Au2 Gd2 Sn1 (100) in P4/mbm, thickness t = 3.9 Å by WC => spin polarization P close to the Fermi level -28.76 %, maximum atom-resolved spin moment 6.934 μB
Mg11SbZn6S18 in P1 by DFT (PBEsol) => calculated HOMO-LUMO gap 0.267 eV
Ag2 Co1 Cu1 in P3m1, palladium dopant on a copper site (next to 3 Ag and 9 Cu), 16.7% Pd doping by DFT (r2SCAN) => cell length a 2.745 Å, c lattice constant 26.68 Å, ⟨d⟩ from the doped site to its 12 NNs 2.742 Å, volume change per atom 0.817 %
Ba1 Ge2 Mg2 Zn2 (112̄0) in R3̄m, thickness t = 4.5 Å by DFT (r2SCAN) => CBM depth below vacuum 3.10 eV